Calculated properties

With PET-MAD-S 1.6 (machine-learned potential), we obtain for a neutral Au vacancy in C15 NaAu2 (24-atom supercell, Na-rich conditions) a formation energy of 0.30 eV.

With PBE+D3(BJ), we obtain for a neutral Te-on-Sb antisite (3-fold site) in Bi2SbTe3 (space group P3m1, no. 156) (36-site supercell, all Δμ = 0 relative to the elemental phases) (remark: doubtful) a formation energy of 0.04 eV.